DFT results

r²SCAN+rVV10 gives single Al atom on freestanding graphene containing a C monovacancy at 4% biaxial tension (transition-state structure for through-plane migration across the sheet) a distance from the sheet's mid-plane of 0.00 Å, a Bader charge of Al of 2.37 e, a Hirshfeld moment of Al of 0.08 μB, a net spin moment of 1 μB, a shortest Al-C distance of 1.78 Å and a deformation energy of the sheet of 0.65 eV.